Simulation summary

formula & case & method & remark & result \\
\hline
clean alpha-Al₂O₃ (0001) & ordered monolayer of the phosphonic acid C11H23O3P (R-PO(OH)2 → RPO3H* + H*, R = undec-10-enyl, H* on a surface anion), 5.11 molecules per nm², 1 per cell & BEEF-vdW on rev-vdW-DF2 geometries & this kind of calculation missed its lab check; such changes were mostly too negative; protons moved, so the layer isn't quite the equation's product; includes a rearrangement of the surface & work function change upon coating (vacuum level shift, no band bending) 0.39 eV \\
amorphous HfO₂ on an amorphous InGaZn₄O₇ substrate & O atom (bonded to 1 H at 0.97 Å, 2 Zn at 2.10 to 2.12 Å and 1 Hf at 2.25 Å; bonded to the added H; 1.3 Å into the amorphous InGaZn4O7 from the interface) at an O vacancy with added 2 H (charge +4; 1.2 Å into the amorphous InGaZn4O7 from the interface) in a stack & PBEsol ΔSCF on HSE06 geometries & atoms' shifts narrowly missed their lab check; one small model of the interface; includes a wider rearrangement of the stack; the passivant doesn't stay bonded at the defect & O 1s binding energy shift relative to the average inside the defect-free amorphous InGaZn₄O₇ 2.49 eV; O 1s initial-state shift with respect to the average binding energy in the interior of the amorphous InGaZn₄O₇ without the defect 1.73 eV; screening contribution to the O 1s binding-energy shift with respect to the average inside the a-InGaZn₄O₇ without the defect 0.76 eV \\
gas-phase dissociative electron attachment e⁻ + CoCl2(NMe3) → CoCl(NMe3) + Cl⁻ & - & r2SCAN-D4//ωB97X-D3(BJ) & not checked against measurements & thermochemical threshold E_th(0 K) 0.21 eV \\
an adlayer of NH2 on Sc/Si-terminated ScSi(010) (axes c < a < b) & 1.16 nm² cell & RPBE//rev-vdW-DF2 & not checked against measurements; the surface itself rearranges & adlayer formation energy per adsorbate at 8.6/nm², with gaseous NH₃ and H₂ as reference states -0.53 eV; adlayer formation energy per adsorbate at 10.3/nm², with gaseous NH₃ and H₂ as reference states -0.37 eV \\